WC predicts that a (100)-oriented Si2CGe surface (space group Pmn21, No. 31) (3.4 Å film) has a calculated band gap of 0.80 eV.
DFT (PBE) gives a (001)-oriented AlTaO4 surface (space group C2/m, No. 12) (18.6 Å film) an ionization potential of 6.85 eV.